First-principles data

S (space group Pm-3m, No. 221), P = 1.5 GPa; DFT-PBEsol (remark: doubtful); average Fermi velocity 15.23 10⁵ m/s
C10H10F6ClN2P (space group C2/m, No. 12), sheared by +1.5% between the [100] and [010] axes; HSE06+D3 (remark: doubtful: the differences between the cells may be largely numerical noise or rounding); calculated energy gap 5.5 eV
Nb3Mo3Ni2 (space group P4mm, No. 99); MACE-MPA-0 (machine-learned potential); polycrystalline shear modulus in the Voigt-Reuss-Hill approximation 47.12 GPa; Hill Young's modulus E_H 130.8 GPa; elastic modulus C11 275.9 GPa; elastic modulus C12 110.1 GPa; elastic modulus C13 175.3 GPa; elastic modulus C33 293.0 GPa
Ti4HfSiN2 (space group P-6m2, No. 187); WC; DOS within ~0.2 eV of E_F 0.662 states/eV per atom
LuCo3CuC (space group P6/mmm), on the lattice of LaCo3CuC; DFT (r2SCAN); DOS within ~0.4 eV of E_F 0.902 states/eV per atom
Na2HF (space group P4/mmm, No. 123); PET-MAD-S 1.6+D3(BJ) (machine-learned potential); formation energy -1.7 eV atom⁻¹
MnAgF6 (space group R-3, No. 148); hybrid DFT (HSE06); calculated energy gap 1.8 eV
NiCo3Ag3Cu (space group P-4m2, No. 115); DFT-PBEsol; density 10.02 g/cm3; average nearest-neighbour interatomic distance 2.565 angstrom; lattice constant a 3.739 angstrom; cell parameter along the c axis 7.379 angstrom; average distance from the Ni site to its 12 nearest neighbors 2.685 angstrom
Hf2IrPtCu2Al2 (space group Fmm2); MS0; DOS within ~0.4 eV of E_F 0.445 states/eV per atom
ordered Mg0.5Zn0.5Pt3 (space group Fm-3m, No. 225), -2.4% biaxial strain in (111), no Poisson relaxation; BEEF-vdW; DOS within ~0.2 eV of E_F 0.912 states/eV per atom; energy relative to the unstrained structure 25.54 meV per atom; average in-plane stress (tensile positive) -11.79 GPa
As4Te5 (space group P2_1/m, No. 11), P = 2 GPa; B3LYP; calculated energy gap 1.4 eV
AuPd3 (space group Cmmm, No. 65); DFT (LDA); DOS within ~0.2 eV of E_F 1.490 states/eV per atom; average Fermi velocity 2.767 10⁵ m/s